DFT results

tetragonal BaMoO4 by r2SCAN+U → shear elastic modulus 26 GPa, Young's modulus 68 GPa
monoclinic NaSrYWO6 in P21 by HSE06 hybrid DFT → calculated band gap 4.46 eV
monoclinic Bi3SbS6 in P21/m by HSE06 hybrid DFT → calculated band gap 1.53 eV
triclinic MgCr2F12 in P-1 by r2SCAN+rVV10 → interlayer sliding barrier 6.32 meV Å⁻², interlayer sliding barrier (at the harder gap if there are two) 6.32 meV Å⁻²
orthorhombic La3AlSe6 in Cmc21 by derived from HSE06, and from the study of doping limits (r2SCAN, against HSE06's band edges) → width of the Fermi-level window between the doping limits 2.38 eV
Sc3Ni6Pb5 in Immm by r2SCAN meta-GGA → shear elastic modulus 27 GPa, Young's modulus 75 GPa
trigonal Nb10Si6N in P-31m by r2SCAN meta-GGA → net spin moment 0.00 μB/atom
Ag8Cd15Al8ReO32 in P1 by r2SCAN meta-GGA → formation enthalpy -1.59 eV per atom
cubic CuHf2S4 in Fd-3m by r2SCAN+rVV10 (remark: with most of the surface rearranged) → elongation of the Wulff shape 1, flatness of the minimum-surface-energy crystal shape 1, average surface energy of the equilibrium crystal shape 0.927 J/m2, 5 nm particle formation energy -1.376 eV per atom
monoclinic In5P3Te3 in Cm by the study of doping limits (r2SCAN, against HSE06's band edges) → p-type doping limit above the VBM 0.87 eV, n-type doping limit (E_CBM − EF) -0.46 eV
tetragonal Nd2MgIr2 in P4/mbm by r2SCAN meta-GGA → volume per atom 22.8 Å^3/atom
cubic ScMg2Ag (110) surface in Fm-3m by r2SCAN meta-GGA → electron work function 3.81 eV
monoclinic GeS2 in C2/c by r2SCAN+rVV10 → net spin moment 0.00 μB/atom
triclinic Sr2FeIrO6 (101) surface in P-1 by r2SCAN meta-GGA → γ_surf 1.31 J/m2
tetragonal Ta2Cu (211) surface in I4/mcm by the study of adsorption in HSE06 (starting from r2SCAN's structures) → energy of hydrogen adsorption with the Heyd–Scuseria–Ernzerhof (HSE06) functional -1.037 eV
tetragonal MgIn2GeN4 (110) surface in I-42m by r2SCAN+rVV10 → γ_surf 1.91 J/m2